Boltzmann equation in r2SCAN+U, with Mg's mass set to 87.6 run on MgNi4O8 in R-3m, temperature: 300, mass of: Mg, mass: 87.6 (remark: without scattering by spins) finished: lattice thermal conductivity along the b axis at 300 K (BTE, r2SCAN+U) with the atomic mass of one element modified = 27.81 W/m-K, κph ∥ c (300 K, phonon BTE, r2SCAN+U, mass of one atomic species changed) = 8.50 W/m-K